## AlB2-type NbB2, yttrium substitutional on niobium (YNb), 1 out of 8
HSE06 results
remark: doubtful: it includes the strain energy of another functional's geometry
substitution energy: 0.28 eV